Si(PO4)(OH) (C2/c, No. 15) by r²SCAN+rVV10 => volumetric mass density 3.22 g/cm3, energy above the lowest-energy combination of other phases 9 meV atom⁻¹, cohesive energy (E_coh) 5.49 eV per atom